* Ho(0001) [P6₃/mmc]/Dy₂O₃(110) [Ia3̄] stack, fit 2: r²SCAN+rVV10 with HSE06 band edges (remark: this method failed a lab check: a barrier's change between two metals on one substrate; 4f levels left out) barrier height ΦBn 0.776 eV, barrier height ΦBp 4.72 eV
* Ti(0001)/NaCl(001) (rock salt type) interface: r²SCAN+rVV10 (remark: this method failed a lab check: a work of adhesion's change between two substrates) work of interfacial separation per unit area 0.630 J/m², work of adhesion Wad (at most 2γ_metal) 0.633 J/m², θc 137 deg
* Ag(100) [Fm3̄m]/BaO(100) [Fm3̄m] stack: r²SCAN+rVV10 with HSE06 band edges (remark: this method failed a lab check: a barrier's change between two metals on one substrate) barrier height ΦBn 1.45 eV, barrier height ΦBp 1.77 eV
* Mo₃Sn gate on Al₂O₃: DFT (r2SCAN) (remark: a learned potential made the glass; this method failed a lab check: effective work function on HfO₂) Φm,eff 4.22 eV